Computed values

bilayer of α-In2Se3 (fourfold side down) on α-In2Se3 (fourfold side up) in AcBbA AbBcA stacking, compressive normal stress of 1 GPa across the layers, letters run bottom to top, capital letters denote anions by DFT (LDA) (remark: not checked against measurements; a layer's own planes slip at some shifts, so it may keep its form only by symmetry) -> energy (enthalpy) relative to AcBbA BcCaB stacking 155.34 meV per unit cell, interlayer spacing between the facing atomic planes 3.540 Å
gaseous SbEt, name: ethylantimony by ωB97X-D3(BJ) -> zero-point energy 1.764 eV, lowest harmonic wavenumber 214 cm-1, highest harmonic wavenumber 3134 cm-1
LiNbO3 (R3c), LiNbO3-type structure, in biaxial tension in (10-10), equal strains in the plane, free along its normal by RPBE (remark: not checked against measurements) -> ideal biaxial strength (first peak of the true stress) 5.14 GPa, engineering biaxial strain at the peak stress 4.6 %
GaF3 on unpassivated, bare Cu(111), adsorbed as the whole molecule, 1.14 per square nanometre by rev-vdW-DF2 -> shortest bond from adsorbate Ga to surface Cu 2.38 Å